Calculated properties

crystal	symmetry	theory	remark	mixing enthalpy with respect to R3 SrBi₂HfO₆ and R3 SrBi₂HfS₆ [meV per atom]
SrBi2HfS4O2	P1	BEEF-vdW	doubtful: it includes the strain energy of another functional's geometry	-21.16